Calculated properties

Compound	System	Method	Remark	Hirshfeld atomic spin moment, Zr [μB]	Total spin magnetic moment [μB]
one Zr atom on defect-free freestanding single-layer 1T-SnS$_2$	relaxed adsorption geometry	r2SCAN+rVV10	the spin state depends on the k-mesh	0.09	2
Zr adatom on free-standing DV-graphene with 4 rim C atoms exchanged for N	at the first-order saddle point of the penetration path	r2SCAN+rVV10	the spin state depends on the k-mesh	0.80	0.99